| Formula | System | Functional | Remark | Isotropic hyperfine parameter a for ³³S [MHz] | b(³³S) [A∥ = a + 2b] [MHz] |
|---|---|---|---|---|---|
| wurtzite AlN | sulfur–titanium complex (S_N–Ti_Al), charge 0, spin 1, about C3v symmetry, nucleus: S with 3 Al at 2.20 Å and 1 Ti at 2.35 Å, part of the defect, 2.35 Å from the atom with the most spin | r2SCAN on HSE06 geometries | the isotropic part lacks core polarization | -9.40 | -0.23 |